r²SCAN run on AuSe2 in Pa-3 finished: average volume per atom = 23 Å^3/atom